First-principles data

Compound & Space group & System & Functional & Remark & Result \\
\hline
amorphous In-Ga-Zn oxide (In:Ga:Zn = 2:1:2) & - & H atom (neighbours Ga at 1.61 Å (which has 3 O), Zn at 1.86 Å (3 O); nearest O at 2.65 and 2.72 Å) at an O vacancy holding one H (charge 0; as H on metal; the missing O was bonded to 2 Ga and 1 Zn; nearest metals Ga at 1.7 Å, Zn at 1.9 Å, Ga at 2.3 Å, Zn at 3.0 Å and In at 3.4 Å) & HSE06 on r2SCAN geometries & not checked against measurements; a learned potential made the glass; it may ionize in a larger cell; this form is never the stable one in HSE06 & ¹H a_iso 71 MHz; A_min(¹H) (hyperfine principal value of smallest magnitude) 65.2 MHz; ¹H A-tensor principal value (middle by absolute value) 66.8 MHz; strongest principal hyperfine coupling to the hydrogen-1 nucleus 81.0 MHz \\
restructured amorphous SiO2 surface bearing free OH groups following uptake of 5.5 HF per nm² & - & surface area of 1.45 nm² per cell & rev-vdW-DF2//r2SCAN+rVV10 & a rebuilt layer, which a real surface needn't reach; one patch of a glass that a learned potential made & surface-modification-induced change in vacuum level relative to the electrostatic potential at the slab center 0.55 eV \\
rhombohedral perovskite AlLaO3 & - & Mn atom occupying an Al lattice site (Mn(Al)), M_tot = 4 μ_B at q = 0, M_tot = 5 μ_B at q = -1 & DFT (r2SCAN) & such values missed their lab check & emission FWHM at 0 K for hole capture in charge state -1 0.52 eV \\
TaN & #187 & isolated 0.72 nm thick (0001) slab, 5-atomic-layer slab, Ta termination on both surfaces, ordered H overlayer adsorbed on the upper one at a coverage of 6.7 atoms/nm², 300 K, current ∥ [1-100] & PBEsol on rescaled r2SCAN geometries & not checked against measurements; functionals differ widely on its moments & ballistic-limit G/W (chemical potential shift Δμ = -0.2 eV) 6.24 G₀/nm; ballistic-limit G/W (chemical potential shift Δμ = -0.1 eV) 5.53 G₀/nm; ballistic-limit G/W (chemical potential shift Δμ = +0.1 eV) 4.28 G₀/nm; ballistic-limit G/W (chemical potential shift Δμ = +0.2 eV) 3.83 G₀/nm \\
Br-doped 2H-MoTe2 (P63/mmc, 6.25% of Te sites substituted, 1.6×10²¹ cm⁻³) & - & no SOC, bulk layered, periodic neutral dopants at the undoped r2SCAN+rVV10 lattice constants, m site & LAK on r2SCAN+rVV10 geometries & not checked against measurements; another form is close in energy, and other methods may prefer it & computed ⟨E⟩ − E_v of the majority-spin impurity band in the bandgap 0.44 eV; computed low-energy edge of the spin-majority impurity band (IB) in the forbidden gap, measured from the VB top 0.20 eV; computed majority-spin in-gap impurity band maximum above the valence band edge 0.61 eV; in-gap impurity band filling (majority spin) 100 %; in-gap IB weight on Br (majority spin, ↑) 4 %; proportion of the impurity-induced majority-spin gap states on the bromine atom's nearest neighbours 70 % \\
bare Mo(110) & - & band of the bend of CH bonded to two C and Mo (mixed with the in-plane vibration of H bonded to three Mo; the 2nd highest in wavenumber of 3 such; one mode per cell) at the reacting site after the step C5H5* → C5H4* + H* (earlier: Cp is adsorbed alone), 1.1 nm² cell & r2SCAN+rVV10 & such values missed their lab check in r2SCAN+rVV10; the product may have lower forms & ω_harm 854 1/cm \\
aqueous [Hf(C9H6NO)(OH)5]²⁻ & - & pentagonal bipyramidal, singlet, ligand bound by 1 phenolic O and 1 ring N; ligand, in any protonation state: 8-hydroxyquinolinate & ωB97M-V/SMD//B3LYP-D4 with no outer waters & - & orbital energy of the HOMO -7.550 eV; LUMO energy (may be a diffuse state) 0.429 eV; ΔG_solv (implicit solvent) -861.6 kJ mol⁻¹; electric dipole moment μ (centre-of-mass origin) 17.69 D \\
the reaction TiI4(g) + 4 SiH2Cl2(g) → TiSi2(s) + 2 SiI2(g) + 8 HCl(g) & - & - & rev-vdW-DF2 & this method missed its lab check, putting depositions too far uphill & reaction energy (electronic) 8.59 eV; reaction Gibbs energy at 200 °C with all gaseous species at partial pressures of 1 bar 5.26 eV; reaction Gibbs energy at 300 °C with all gaseous species at partial pressures of 1 bar 4.61 eV; reaction Gibbs energy at 400 °C with all gaseous species at partial pressures of 1 bar 3.96 eV \\
SiH2Cl(ads) on CoSi2(111) (Si-term., 1.8 PF3/nm² preadsorbed) & - & in-plane cell area 1.12 nm² & r2SCAN+rVV10//rev-vdW-DF2 & the same calculation in rev-vdW-DF2 missed its lab check on clean surfaces & reaction energy to form it from the gases SiH4, HCl and H2 -1.89 eV; change in adsorption energy relative to the clean surface (positive = weaker binding) 0.00 eV \\
metal–ferroelectric–metal stack (P4mm PbZr0.5Ti0.5O3 (001) film, TiC (001) electrodes, short-circuited) & - & 17 cation planes thick, ending in PbO, ordered alloy, rock-salt TiC strained to fit the film, abrupt single-domain model & TASK on r2SCAN+rVV10 geometries & the same calculation in HSE06 missed its lab check; the electrode is strained by up to 7.7%; a band edge is near the Fermi level in r2SCAN+rVV10, so carriers may spill into the film & electron Schottky barrier height with polarization pointing away from the interface 1.76 eV; Φ_n (P pointing toward the interface) 0.04 eV; Schottky barrier for holes Φ_Bp (P away from the contact) 1.67 eV; hole Schottky barrier height with polarization pointing toward the interface 3.39 eV \\
AlH(CH3)2* → Al(CH3)2* + H* step on a NiAl(110) slab with Al/Ni termination and 3.0 Me-amd per nm² already adsorbed & - & 1.64 nm² cell, Me-amd: N,N'-dimethylacetamidinate & rev-vdW-DF2 & this method puts whole depositions too far uphill & reaction energy at infinite separation of the adsorbed species -0.62 eV \\
the reaction RhCl(PF3)2* → Rh(PF3)2* + Cl* on Rh(100) & - & - & harmonic transition-state theory on r2SCAN+rVV10//rev-vdW-DF2 & the same calculation in rev-vdW-DF2 missed its lab check on barriers; a bond is so stretched that an adsorbate may be little more than its pieces; it probably has a faster way to split & log10 k_fwd (s⁻¹) at 200 °C 9.7; log10 k_fwd (s⁻¹) at 300 °C 10.1; log10 k_fwd (s⁻¹) at 400 °C 10.4 \\
amorphous In-Zn mixed oxide with a molar In-to-Zn ratio of 1:2 & - & O atom (bonded to 2 In and 2 Zn at 1.92 to 2.22 Å), defect-free, melt-quenched sample 3 & LAK on r2SCAN geometries & such values missed their lab check; a learned potential made the glass & C_Q (e²qQ/h) of ¹⁷O -1.43 MHz \\
amorphous In-Ga-Zn oxide (In:Ga:Zn = 3:2:1) & - & Ga atom (bonded to 4 O; 3.53 Å from the defect) at an O vacancy (charge 0; the missing O was bonded to 2 In and 2 Ga; nearest metals Ga at 1.7 Å, Ga at 1.8 Å, In at 2.0 Å, In at 2.4 Å and In at 3.5 Å) & LAK on r2SCAN geometries & such values missed their lab check; a learned potential made the glass; includes a lasting rearrangement of the glass & ⁷¹Ga QCC (C_Q) 15.6 MHz \\
reaction Ni(EtCp)2* → Ni(cyclo[C(CHCH3)CHCHCHCH])(EtCp)* + H* on Ni/Si-terminated NiSi(111) precovered with 3.9 I per nm² & - & in-plane cell area 1.54 nm² & r2SCAN+rVV10//rev-vdW-DF2 & the same calculation in rev-vdW-DF2 missed its lab check on clean surfaces' barriers; the layer rearranges into a higher form than its reference, and a lower one may exist & E_a from the adsorbed reactant 1.02 eV; difference in gas-referenced transition-state energy between the covered and clean surfaces (covered − clean) 0.43 eV \\
O3 adsorbed on Ru(0001) precovered with 1.3 chd per nm² & - & 1.59 nm² cell, chd: 1,3-cyclohexadiene & rev-vdW-DF2 & this method missed its lab check on clean surfaces; includes a transfer of charge that depends on the cell, and is probably overstated; an adsorbed state may be short-lived; only a state on top of the layer, and a chemisorbed one may have been missed; it may split as it lands; the search may have missed a lower arrangement of the layer & adsorption energy (negative values indicate binding) -0.90 eV \\
vitreous Y2O3 & - & one triplet O2 molecule, bottleneck geometry for a single cell: centre to nearest atom of the empty glass 1.78 Å, shortest guest–glass separation O···O 2.12 Å & r2SCAN+rVV10 & not checked against measurements; a learned potential made the glass; bonds of the glass change; the search can miss sites where the gas takes an electron or reacts; for the intact gas, which may also react with the glass; the gas reacts beyond the saddle; the gas is partly an ion, which semilocal DFT favours; some of the gas's spin passes to the glass; a lower path may be missing; the top is approximate, as no saddle converged & E_TS − E_gas for permeation (TS: highest point of the easiest path through the glass, gas: free-gas reference state) 2.92 eV; permeation-barrier zero-point correction ΔE_ZPE 0.04 eV \\
H-terminated Si(111) (initially one H per surface Si) with 2.6 H atoms per nm² replaced by Br & - & recoil ejection of SiBr from the surface, T = 0 K, supercell area 1.15 nm², outward normal recoil of the whole SiBr species, with its Si atom 2.25 Å deeper than the topmost atom and 3 Si–Si bonds to the surface & RPBE on r2SCAN geometries & the same calculation in r2SCAN missed its lab check on differences between elements' cohesive energies & energy cost of removing a neutral SiBr group with both fragment and surface held rigid 5.33 eV \\
SiHF* → SiF* + H* elementary reaction on Si-terminated ZrSi2 ((021) facet, axes c < a < b) & - & - & rev-vdW-DF2 & this method missed its lab check; the barrier may be too low, as DFT didn't follow the whole path & E_a from the adsorbed reactant 0.14 eV \\
amorphous Ga-Zn mixed oxide with a molar Ga-to-Zn ratio of 5:1 & - & O atom (bonded to 2 Ga and 1 Zn; 2.40 Å from the defect) at an O vacancy (charge +2; the missing O was bonded to 3 Ga; nearest metals Ga at 2.0 Å, Ga at 2.1 Å, Ga at 2.7 Å, Ga at 2.7 Å and Zn at 3.2 Å) & DFT (r2SCAN) & such values missed their lab check; a learned potential made the glass & C_Q (e²qQ/h) of ¹⁷O 6.04 MHz; quadrupolar asymmetry 0.34 \\
SiH2Cl2 adsorbed on Si-terminated Mo3Si(110) with 8.9 × 10¹⁴ atoms/cm² of predeposited Si & - & in-plane cell area 1.35 nm² & rev-vdW-DF2 & this method missed its lab check on clean surfaces; an adsorbed state may be short-lived; it binds differently on the clean surface & change in adsorption energy relative to the clean surface (positive = weaker binding) 1.12 eV \\
vapor-phase abstraction reaction between CuCl and GeH3 that yields a free Cu atom and GeH3Cl & - & - & transition-state theory with Eckart tunneling on ωB97M-V//ωB97X-D3(BJ) & not checked against measurements; overstated, as the saddle lies below the reactants & log₁₀ of the second-order rate constant (cm³ molecule⁻¹ s⁻¹) in the infinite-pressure limit at 100 °C -9.7; log₁₀ of the second-order rate constant (cm³ molecule⁻¹ s⁻¹) in the infinite-pressure limit at 200 °C -10.2; log₁₀ of the second-order rate constant (cm³ molecule⁻¹ s⁻¹) in the infinite-pressure limit at 300 °C -10.6; log₁₀ of the second-order rate constant (cm³ molecule⁻¹ s⁻¹) in the infinite-pressure limit at 400 °C -10.8 \\
elementary step MoO2Cl2(ads) + SiI3(ads) → MoO2Cl(ads) + SiClI3(ads) on Si-terminated hexagonal MoSi2(10-11) & - & - & rev-vdW-DF2 & a lower path, on which other bonds change too, may exist & TS Mo···Cl distance (bond cleavage) 2.77 Å; transition-state Cl–Si distance for the bond being formed 2.75 Å; rigid-slab imaginary frequency at the first-order saddle point, given as a positive number 66 1/cm; Bader charge on the adsorbate in the transition state (net) -2.19 e; zero-point energy correction to the forward activation energy -0.01 eV \\
cassiterite (SnO2) & - & Zn atom occupying a Sn lattice site (Zn(Sn)), M_tot = 3 μ_B at q = +1, M_tot = 2 μ_B at q = 0 & DFT (r2SCAN) & the same atoms are lower as another defect; one charge would lose its carrier to a band & generalised configuration coordinate offset ΔQ between the +1 and 0 charge states 0.86 amu^½ Å; maximum atomic displacement between charge states +1 and 0 0.05 Å \\